Computed values

Crystal & Space group & System & Theory & Remark & Result \\
\hline
Ag$_{6}$AsPS$_{8}$ & Pm, no. 6 & - & DFT-r2SCAN & - & harmonic mean of the directional hole effective masses 0.932 mₑ \\
ZrTiSn$_{2}$S$_{8}$ & C2/m, no. 12 & - & TM & doubtful & harmonic mean of the directional hole effective masses 0.403 mₑ \\
Sb$_{2}$S$_{2}$Se & R3m, no. 160 & - & r2SCAN+D3(BJ) & - & harmonic mean of the directional hole effective masses 0.579 mₑ; G$_{H}$ 23.04 GPa; aggregate Young's modulus Y (VRH) 57.30 GPa; elastic tensor component C$_{11}$ 100.1 GPa; elastic tensor component C$_{12}$ 29.28 GPa \\
MgB2GeO6 & R-3 & - & TPSS & - & harmonic mean of the directional hole effective masses 1.413 mₑ \\
C$_{7}$H$_{5}$NO$_{5}$ & P-1, no. 2 & - & r2SCAN+D3(BJ)-ATM & - & harmonic mean of the directional hole effective masses 3.181 mₑ \\
AuRhO$_{2}$ & P6$_{3}$/mmc, no. 194 & - & N12 & - & harmonic mean of the directional hole effective masses 3.543 mₑ; G$_{H}$ 53.97 GPa; aggregate Young's modulus Y (VRH) 147.4 GPa; elastic tensor component C$_{11}$ 251.8 GPa; elastic tensor component C$_{12}$ 113.4 GPa \\
C$_{22}$H$_{12}$Se$_{2}$ & P1, no. 1 & - & mTASK & - & harmonic mean of the directional hole effective masses 1.789 mₑ \\
IBr$_{3}$ & P-1, no. 2 & at 2 GPa & DFT (LDA) & - & harmonic mean of the directional hole effective masses 1.646 mₑ \\
Cs2TeAt6 & I4/mmm & - & DFT-r2SCAN & doubtful & harmonic mean of the directional hole effective masses 0.724 mₑ \\
GeTiO$_{3}$ & P4mm, no. 99 & at 12 GPa & OFR2 & - & harmonic mean of the directional hole effective masses 0.528 mₑ \\
C$_{10}$H$_{8}$Cl$_{2}$CuI$_{2}$N$_{2}$ & P-1, no. 2 & +1% uniaxial deformation along [100] & DFT-r2SCAN & - & harmonic mean of the directional hole effective masses 1.958 mₑ; largest single-site spin moment (m$_{max}$) 0.596 μ_B \\
C$_{17}$H$_{22}$B$_{10}$ & P-1, no. 2 & at 2 GPa & DFT (LDA) & - & harmonic mean of the directional hole effective masses 3.141 mₑ \\
InAl$_{2}$BP$_{4}$ & Cm, no. 8 & - & LAK & - & harmonic mean of the directional hole effective masses 0.430 mₑ \\
GaSiO3 & P-31m & +0.75% shear strain between [1-100] and [0001] & LAK & doubtful: the cell may not be fully relaxed & harmonic mean of the directional hole effective masses 0.616 mₑ; energy difference ΔE with respect to the unstrained lattice 0.040 meV per atom; shear stress 0.014 GPa \\
MgCl2 & - & sheet, +0.5% biaxial strain in its plane & DFT-PBEsol & - & harmonic mean of the directional hole effective masses 0.953 mₑ; energy difference ΔE with respect to the unstrained lattice 0.266 meV per atom; mean normal membrane stress (tension positive) 0.246 N/m \\
SrCaCu$_{2}$F$_{8}$ & I422, no. 97 & - & DFT-r2SCAN & doubtful & harmonic mean of the directional hole effective masses 8.620 mₑ \\
Sn6H16O4P2 & P-1 & -0.75% biaxial strain in the (100) plane & DFT-r2SCAN & - & harmonic mean of the directional hole effective masses 1.369 mₑ \\
C$_{6}$HBr$_{2}$N$_{3}$O$_{6}$ & C2, no. 5 & at 1.5 GPa & PBEsol+D3(BJ) & doubtful & harmonic mean of the directional hole effective masses 2.615 mₑ \\
CdSnSSe & P6$_{3}$mc, no. 186 & - & r2SCAN+rVV10 & - & harmonic mean of the directional hole effective masses 0.643 mₑ; median photon energy of the optical transitions 3.870 eV \\
Au2GeSe3 & Cc & - & DFT-r2SCAN & - & harmonic mean of the directional hole effective masses 0.768 mₑ \\
Ba$_{2}$ZnS$_{3}$ & Pnma, no. 62 & +1.6% (001) biaxial strain & DFT-r2SCAN & - & harmonic mean of the directional hole effective masses 0.827 mₑ; energy difference ΔE with respect to the unstrained lattice 3.379 meV per atom; mean in-plane stress σ$_{∥}$ (positive = tensile) 1.237 GPa \\
Ba$_{3}$As$_{2}$S$_{8}$ & P-3m1, no. 164 & -0.75% (0001) biaxial strain & mBJ & - & harmonic mean of the directional hole effective masses 0.901 mₑ; median photon energy of the optical transitions 6.919 eV \\
CuCd$_{2}$AlTe$_{4}$ & I-42m, no. 121 & - & DFT-PBEsol & - & harmonic mean of the directional hole effective masses 0.183 mₑ; G$_{H}$ 18.44 GPa; aggregate Young's modulus Y (VRH) 49.08 GPa; elastic tensor component C$_{11}$ 63.56 GPa; elastic tensor component C$_{12}$ 40.00 GPa \\
CdZnGeSe$_{4}$ & I-4, no. 82 & -4.5% (001) biaxial strain & TASK & - & harmonic mean of the directional hole effective masses 0.725 mₑ \\